When GeSSe (P-3m1, No. 164) ((0001) biaxial strain, ε = -0.75%) is calculated with PBE+D3(BJ), the lattice constant a is 3.471 Å, the lattice constant c is 11.80 Å, the density is 4.955 g/cm³, the mean distance to the nearest neighbour is 2.485 Å, the shortest distance from Se to its first shell of neighbours is 2.534 Å and the longest distance from Se to its first shell of neighbours is 2.534 Å. In experiments on unstrained GeSSe (α), the density is 4 g/cm³. When ScCu2 (I4/mmm) (-0.8% biaxial strain in the (001) plane) is calculated with DFT (PBE), the lattice constant a is 3.288 Å, the lattice constant c is 8.435 Å, the density is 6.267 g/cm³, the mean distance to the nearest neighbour is 2.686 Å, the shortest distance from Sc to its first shell of neighbours is 2.749 Å and the longest distance from Sc to its first shell of neighbours is 2.750 Å. When Dy3V3In (P21/m, No. 11) is calculated with DFT (PBE), the lattice constant a is 4.826 Å, the lattice constant b is 12.51 Å, the lattice constant c is 5.875 Å and the β of the conventional cell is 114.2 °. We ran DFT (PBEsol) on Na4AgAlSn2 (C2/m, No. 12) (under uniaxial strain of +2% in the [001] direction) and found that its lattice constant a is 7.788 Å, its lattice constant b is 9.519 Å, its lattice constant c is 5.665 Å, its density is 3.674 g/cm³, its mean distance to the nearest neighbour is 2.953 Å and its shortest distance from Ag to its first shell of neighbours is 2.761 Å. When C14 Laves phase TiFe2 is calculated with DFT (PBEsol), the lattice constant a is 4.635 Å, the lattice constant c is 7.628 Å, the density is 7.469 g/cm³ and the mean distance to the nearest neighbour is 2.425 Å. When it is measured, a = 4.77, c = 7.79 Å (MgZn2 type (C14)). We ran DFT (PBE) on Ba6CN2Te (P-6m2, No. 187) and found that its lattice constant a is 7.403 Å, its lattice constant c is 6.609 Å, its density is 5.250 g/cm³ and its mean distance to the nearest neighbour is 2.870 Å. When ordered In0.125Al0.875N (Cm, No. 8) (under uniaxial strain of -0.8% in the [100] direction) is calculated with DFT (PBEsol), the lattice constant a is 20.93 Å, the lattice constant b is 3.163 Å, the lattice constant c is 5.493 Å, the density is 3.926 g/cm³, the mean distance to the nearest neighbour is 1.897 Å and the shortest distance from In to its first shell of neighbours is 2.062 Å. When ZrTiSi2 (Pmc21) (+2% uniaxial strain along [100]) is calculated with DFT-LDA, the lattice constant a is 3.752 Å, the lattice constant b is 5.098 Å, the lattice constant c is 6.641 Å, the density is 5.105 g/cm³, the mean distance to the nearest neighbour is 2.530 Å and the shortest distance from Zr to its first shell of neighbours is 2.615 Å.